First-principles data

Calculations on orthorhombic Zn2SiO5 [Imm2, no. 44] with r2SCAN shifted to the HSE06 gap yield an onset of direct absorption at 1 per μm of 4.64 eV, a calculated onset above band gap of 0.24 eV, an onset of direct absorption at 10 per μm of 6.26 eV, a direct absorption at 589 nm of 0.00 per μm and an efficiency of an ideal solar cell 0.5 μm thick by direct absorption of 0.0 %.

With r2SCAN shifted to the HSE06 gap, we obtain for θ-Al2O3 [C2/m, no. 12] an onset of direct absorption at 1 per μm of 6.94 eV, a calculated onset above band gap of 0.37 eV, an onset of direct absorption at 10 per μm of 7.83 eV, a direct absorption at 589 nm of 0.00 per μm and an efficiency of an ideal solar cell 0.5 μm thick by direct absorption of 0.0 %.